Compound & Symmetry & Method & Bulk modulus B [GPa] & experimental value \\
\hline
Pb2TiSnO6 & Fm-3m & SevenNet-l3i5 (machine-learned potential) & 161 & - \\
SnGeS2Se2 & Pm & PBE+D3(BJ) & 37 & - \\
Ag & Fm-3m & revPBE & 79 & bulk modulus = 100 GPa (fcc) \\
In2ScAlO4 & P-3m1 & DFT (PBE) & 125 & - \\
Cd3SSeTe & Imm2 & Stillinger-Weber (force field) & 50 & - \\
NbWC & P3m1 & DFT (PBEsol) & 282 & - \\
BaCaAg2Si2 & Pmm2 & PET-MAD-S 1.6 (machine-learned potential) & 51 & - \\
ordered Ta0.25Nb0.75Sb & Pmm2 & MACE-MPA-0+D3(BJ) (machine-learned potential) & 168 & - \\
Ru2Co2CuAl3 & P2/m & SevenNet-0 (machine-learned potential) & 158 & - \\
YAlN2 & R-3m & DFT (PBEsol) & 197 & - \\
ScCu2InO4 & P-3m1 & r2SCAN+D3(BJ) & 148 & - \\
ordered AlAs0.5Sb0.5 & P3m1 & DFT (PBEsol) & 61 & - \\